Simulation summary

FeCo2Ni2 (C2/m, monoclinic) was studied in RPBE, where its net magnetization equals 1.42 μB/atom.
a RuCoCu2(11-20) slab (P3m1, trigonal) (7.7 Å film) was studied in DFT-PBEsol, where its net magnetization equals 0.47 μB/atom.
Within DFT-PBE, a CoNiAl2(110) slab (P4/mmm, tetragonal) (8.2 Å film) is found to have a net magnetization of 0.05 μB/atom.
The (110) surface of VFe (Pm-3m) (16.1 Å film) was studied in DFT-PBEsol, where its net magnetization equals 0.24 μB/atom.
Within DFT-PBEsol, a CrSn2(0001) slab (P6222, hexagonal) (12.4 Å film) is found to have a net magnetization of 0.97 μB/atom.
Within vdW-DF2, a free-standing 2D crystal of VSnS2Se2 (C2/m, monoclinic) (2 layers) is found to have a net magnetization of 0.15 μB/atom.
a MnZnS2(11-20) slab (P3m1, trigonal) (7.7 Å film) was studied in DFT-r2SCAN (remark: not the ground state), where its net magnetization equals 1.25 μB/atom.
Within revPBE, a Na2MnCl4(010) slab (Pbam, orthorhombic) (5.9 Å film) is found to have a net magnetization of 0.71 μB/atom.
Within DFT (LDA), CaMnZn2 (P4/nmm, tetragonal) is found to have a net magnetization of 0.73 μB/atom.
Within DFT-PBE, a (0001) film of Fe3Sn (about 8 Å thick, with Re for the outermost Sn) (remark: doubtful) is found to have a net magnetization of 1.29 μB/atom.
Within DFT-PBEsol, Ba2TiMnO6 (P4/mmm) (remark: not the ground state) is found to have a net magnetization of 0.30 μB/atom.
Within DFT-PBEsol, a TiAu2(001) slab (I4/mmm, tetragonal) (16.9 Å film) is found to have a net magnetization of 0.10 μB/atom.
The (001) surface of FeB (Cmcm) (8.9 Å film) was studied in DFT-PBEsol, where its net magnetization equals 0.65 μB/atom.
copper aluminate (Fd-3m, cubic) was studied in DFT-PBE, where its net magnetization equals 0.14 μB/atom.
The (110) surface of L10 CoPt (P4/mmm) (7.5 Å film) was studied in DFT-PBEsol, where its net magnetization equals 1.17 μB/atom.
Within DFT-PBE, MnCoB (Fmmm) is found to have a net magnetization of 0.70 μB/atom.
Within DFT-PBEsol, a CoCu2(11-20) slab (P-3m1, trigonal) (6.2 Å film) is found to have a net magnetization of 0.56 μB/atom.
a 1T-Li2MnO2(0001) slab (20.9 Å film) was studied in PBE+U, where its net magnetization equals 1.00 μB/atom.
a Ta2MoCo(110) slab (Fm-3m, cubic) (4.5 Å film) was studied in rev-vdW-DF2, where its net magnetization equals 0.00 μB/atom.
The (110) surface of MnPtAs (F-43m) (6.3 Å film) was studied in DFT-PBE, where its net magnetization equals 1.33 μB/atom.
TiVO4 (Pmn21) was studied in PBEsol+U, where its net magnetization equals 0.17 μB/atom.
A free-standing 2D crystal of HfVSe4 (C2/m, monoclinic) (2 layers) was studied in rev-vdW-DF2, where its net magnetization equals 0.18 μB/atom.
Within DFT-PBE, a slab model of the (10-10) surface of Fe2Ni (about 10 Å thick ({211} on the underlying cubic axes), with Ru for the outermost Fe) is found to have a net magnetization of 1.54 μB/atom.
Within DFT-PBE, a L10 NiFe(110) slab (8.9 Å film) is found to have a net magnetization of 1.73 μB/atom.